DFT results

rSCAN run on Si3 Y5 (space group P63/mcm, hexagonal), Bi-on-Si substitution (BiSi), 16.7% Bi substitution finished: DOS within ~0.4 eV of EF = 0.591 states/eV per atom
DFT-LDA run on Al1 In1 N1 Sb1 (space group P3m1, trigonal) finished: DOS within ~0.4 eV of EF = 0.240 states/eV per atom
r2SCAN meta-GGA run on K1 Ni2 Se2 (space group I4/mmm, tetragonal), neutral K monovacancy (VK), periodic cell with 25 atoms finished: DOS within ~0.4 eV of EF = 1.078 states/eV per atom
DFT (PBE) run on Ga1 Nb4 Se8 (space group F-43m, cubic), Te-on-Se substitution (TeSe) (3-fold site), 3.12% Te substitution (remark: doubtful: the cells may differ in a second way, such as a distortion that only some of them made, so their differences needn't come from the stated change) finished: DOS within ~0.4 eV of EF = 0.462 states/eV per atom
DFT (PBEsol) run on Co3NiSi8 (space group Pm-3m), In substituting for Si, 1 in 16 finished: DOS within ~0.4 eV of EF = 0.315 states/eV per atom
PBE+D3(BJ) run on tetragonal SnO, neutral O monovacancy (VO), periodic cell with 32 atoms finished: DOS within ~0.4 eV of EF = 0.057 states/eV per atom
DFT-LDA run on S4 Sb1 V1 (space group P-6m2, hexagonal) finished: DOS within ~0.4 eV of EF = 0.607 states/eV per atom, spin polarisation in the vicinity of the Fermi level = -6.23 %, maximum atom-resolved spin moment = 0.278 μ_B
DFT (PBEsol) run on Mo1 O12 Re3 (space group Im-3m, cubic), neutral O monovacancy (VO) (next to 1 Mo and 1 Re), periodic cell with 32 atoms (remark: doubtful) finished: DOS within ~0.4 eV of EF = 0.246 states/eV per atom
optB88-vdW run on TaMoSSe3 (space group P3m1) (remark: doubtful) finished: DOS within ~0.4 eV of EF = 0.384 states/eV per atom
rev-vdW-DF2 run on Pt3 Se5 Te1 (space group P3m1, trigonal), Ga-on-Pt substitution (GaPt) (site 2 of 3), 1 of 12 replaced finished: DOS within ~0.4 eV of EF = 0.270 states/eV per atom
DFT (PBEsol) run on ordered W0.5Mo0.5N (space group P63/mmc, hexagonal), neutral Mo-on-W antisite defect (MoW), periodic cell with 32 atoms finished: DOS within ~0.4 eV of EF = 0.389 states/eV per atom
r2SCAN meta-GGA run on marcasite FeTe2 (space group Pnnm), neutral O interstitial, 24-atom cell finished: DOS within ~0.4 eV of EF = 0.143 states/eV per atom
r2SCAN meta-GGA run on Al1 N2 Zr1 (space group P-3m1, trigonal) finished: DOS within ~0.4 eV of EF = 0.234 states/eV per atom
DFT-LDA run on Nb3 Se4 Te4 V1 (space group P3m1, trigonal), I-on-Te substitution (I_Te) (site 3 of 4), 25% I substitution finished: DOS within ~0.4 eV of EF = 0.595 states/eV per atom, spin polarisation in the vicinity of the Fermi level = -5.02 %, total spin magnetic moment of the cell = 0.747 μ_B, maximum atom-resolved spin moment = 0.633 μ_B
DFT (PBE) run on Cd2SSe (space group R-3m), neutral S-on-Se antisite, 28-atom cell finished: DOS within ~0.4 eV of EF = 0.101 states/eV per atom
DFT (PBEsol) run on HfZrTi4N6 (space group C2/m), neutral Ti vacancy (site 1 of 2), 24-atom cell finished: DOS within ~0.4 eV of EF = 0.335 states/eV per atom
DFT (PBEsol) run on Mo1 S4 V1 (space group P-6m2, hexagonal), neutral vanadium monovacancy (v_V), periodic cell with 24 atoms finished: DOS within ~0.4 eV of EF = 0.299 states/eV per atom, total spin magnetic moment of the cell = 0.000 μ_B, maximum atom-resolved spin moment = 0.000 μ_B
DFT-LDA run on HfZr2WO8 (space group P-4m2) finished: DOS within ~0.4 eV of EF = 0.288 states/eV per atom, alloy formation enthalpy from the P-4m2 parent compounds Hf3WO8 and Zr3WO8 = -0.615 meV atom⁻¹
LAK run on Al2 Si2 Sr1 (space group P-3m1, trigonal), Sn-on-Al substitution (SnAl), 1 of 12 replaced finished: DOS within ~0.4 eV of EF = 0.109 states/eV per atom
PW91 run on Au1 Tl2 (space group I4/mcm, tetragonal), Pb-on-Tl substitution (PbTl), 6.25% Pb substitution finished: DOS within ~0.4 eV of EF = 0.442 states/eV per atom
LDA (VWN) run on ordered Ta0.5Nb0.5Se4 (space group P422, tetragonal) finished: DOS within ~0.4 eV of EF = 0.277 states/eV per atom
r2SCAN meta-GGA run on Ge2 Pt3 (space group Cmcm, orthorhombic) finished: DOS within ~0.4 eV of EF = 0.382 states/eV per atom
r2SCAN meta-GGA run on Co2 Fe1 Ga1 Ti2 (space group Cmcm, orthorhombic) (remark: doubtful) finished: DOS within ~0.4 eV of EF = 0.793 states/eV per atom, spin polarisation in the vicinity of the Fermi level = -21.02 %, maximum atom-resolved spin moment = 2.458 μ_B
DFT (PBE) run on Fe2 Ni1 (space group I4/mmm, tetragonal), Cr-on-Fe substitution (CrFe), 5.56% Cr-doped, under -2% (001) epitaxial strain (remark: doubtful) finished: DOS within ~0.4 eV of EF = 0.863 states/eV per atom, spin polarisation in the vicinity of the Fermi level = -17.76 %, total spin magnetic moment of the cell = 43.47 μ_B, maximum atom-resolved spin moment = 2.470 μ_B
PBE+D3(BJ) run on C1 S1 Si1 Zn1 (space group R3m, rhombohedral), As-on-C substitution (AsC), 1 of 7 replaced finished: DOS within ~0.4 eV of EF = 0.242 states/eV per atom
PBE+D3(BJ) run on Sn1 Te4 Zr1 (space group P-3m1, trigonal), Nb-on-Sn substitution (NbSn), 1 of 4 replaced finished: DOS within ~0.4 eV of EF = 0.484 states/eV per atom
DFT (PBE) run on Pd1 Pt1 Si2 (space group P21/m, monoclinic), In-on-Si substitution (InSi) (site 1 of 2), -3% biaxial strain in the (010) plane (indexed on the ordered cell), 1 in 16 finished: DOS within ~0.4 eV of EF = 0.220 states/eV per atom
TPSS run on SiC (space group Pm) finished: DOS within ~0.4 eV of EF = 0.100 states/eV per atom
r2SCAN meta-GGA run on RbHg4As3 (space group P4/mmm), Se substituting for As (1-fold site), 16.7% Se finished: DOS within ~0.4 eV of EF = 0.305 states/eV per atom
RPBE run on Al1 Ga2 O6 Ti1 (space group R3, rhombohedral) (remark: doubtful) finished: DOS within ~0.4 eV of EF = 0.302 states/eV per atom, spin polarisation in the vicinity of the Fermi level = 96.26 %
r2SCAN meta-GGA run on Ge1 Pd1 Pt1 Si1 (space group Pmc21, orthorhombic) finished: DOS within ~0.4 eV of EF = 0.259 states/eV per atom
rev-vdW-DF2 run on Mo1 Pt1 Se3 Te1 (space group P3m1, trigonal), neutral Te-on-Pt antisite defect (TePt), periodic cell with 24 atoms finished: DOS within ~0.4 eV of EF = 0.441 states/eV per atom